Q: What does r2SCAN give for Ca<sub>3</sub>Ni<sub>2</sub>P<sub>3</sub> (Cmcm, orthorhombic)?
A: The absorption cross section per unit volume of a small sphere in water from 400 to 700 nm is 17 μm²/μm³ and the absorption cross section per unit volume of a small sphere in water from 700 to 1350 nm is 6.2 μm²/μm³.

Task: estimate the r2SCAN result for Zr<sub>3</sub>InN (R-3c, rhombohedral).
Answer: absorption cross section per unit volume of a small sphere in water from 400 to 700 nm 12 μm²/μm³ and absorption cross section per unit volume of a small sphere in water from 700 to 1350 nm 5.6 μm²/μm³

Q: What does r2SCAN give for L12 YPd3 (Pm-3m)?
A: The absorption cross section per unit volume of a small sphere in water from 400 to 700 nm is 7.5 μm²/μm³ and the absorption cross section per unit volume of a small sphere in water from 700 to 1350 nm is 6.0 μm²/μm³.

Task: estimate the r2SCAN result for Ni<sub>2</sub>AuIn (P4/mmm, tetragonal).
Answer: absorption cross section per unit volume of a small sphere in water from 400 to 700 nm 18 μm²/μm³ and absorption cross section per unit volume of a small sphere in water from 700 to 1350 nm 4.3 μm²/μm³

Task: estimate the r2SCAN result for NiCu<sub>2</sub>Au (Pmmm, orthorhombic).
Answer: absorption cross section per unit volume of a small sphere in water from 400 to 700 nm 19 μm²/μm³ and absorption cross section per unit volume of a small sphere in water from 700 to 1350 nm 4.1 μm²/μm³

Task: estimate the r2SCAN result for Sc2Hf2C3 (C2/m).
Answer: absorption cross section per unit volume of a small sphere in water from 400 to 700 nm 17 μm²/μm³ and absorption cross section per unit volume of a small sphere in water from 700 to 1350 nm 7.0 μm²/μm³

Task: estimate the r2SCAN result for La2Pd2Ga (Immm).
Answer: absorption cross section per unit volume of a small sphere in water from 400 to 700 nm 20 μm²/μm³ and absorption cross section per unit volume of a small sphere in water from 700 to 1350 nm 5.2 μm²/μm³

Task: estimate the r2SCAN result for V<sub>5</sub>GaB<sub>2</sub> (I4/mcm, tetragonal).
Answer: absorption cross section per unit volume of a small sphere in water from 400 to 700 nm 11 μm²/μm³ and absorption cross section per unit volume of a small sphere in water from 700 to 1350 nm 4.3 μm²/μm³

Task: estimate the r2SCAN result for Ca<sub>3</sub>Pa<sub>2</sub>ZrN<sub>6</sub> (C2/m, monoclinic).
Answer: absorption cross section per unit volume of a small sphere in water from 400 to 700 nm 8.9 μm²/μm³ and absorption cross section per unit volume of a small sphere in water from 700 to 1350 nm 17 μm²/μm³

Task: estimate the r2SCAN+rVV10 result for CaBiAuSe<sub>3</sub> (P2<sub>1</sub>/m, monoclinic).
Answer: absorption cross section per unit volume of a small sphere in water from 400 to 700 nm 5.9 μm²/μm³ and absorption cross section per unit volume of a small sphere in water from 700 to 1350 nm 3.1 μm²/μm³

Q: What does r2SCAN give for Nb3C2 (Fddd)?
A: The absorption cross section per unit volume of a small sphere in water from 400 to 700 nm is 12 μm²/μm³ and the absorption cross section per unit volume of a small sphere in water from 700 to 1350 nm is 4.9 μm²/μm³.

Task: estimate the r2SCAN+rVV10 result for Na<sub>3</sub>PtSb<sub>2</sub> (Immm, orthorhombic).
Answer: absorption cross section per unit volume of a small sphere in water from 400 to 700 nm 11 μm²/μm³ and absorption cross section per unit volume of a small sphere in water from 700 to 1350 nm 4.6 μm²/μm³